Within DFT-LDA, orthorhombic NbPd [Pnma] is found to have a bulk elastic modulus of 216 GPa.

rhombohedral Cs₄MgAl₆F₂₄ [R3̄m] was studied in r²SCAN+rVV10, where its bulk elastic modulus equals 46 GPa.

tetragonal NaPrTe₂ [I4₁/amd] was studied in r²SCAN+rVV10, where its bulk elastic modulus equals 37 GPa.

Within r²SCAN+rVV10, pyrite-type rhodium diselenide is found to have a bulk elastic modulus of 130 GPa.